First-principles data

With r2SCAN+rVV10, we obtain for the reaction O-Ti(OiPr)3* → O-Ti(OH)(OiPr)2* + MeCH=CH2 (alkene elimination; following O-H* + Ti(OiPr)4 → O-Ti(OiPr)3* + iPrOH; the grafted Ti is bonded to one O and one OH of the surface) on anatase TiO2(001) ALD starting surface with 4.7 terminal hydroxyls (OH) per nm² (1.28 nm² surface cell) a product O–H distance for the shorter of the two bonds formed in the reaction of 0.97 Å and a R_O–H (product, longer of two bonds formed) of 0.97 Å.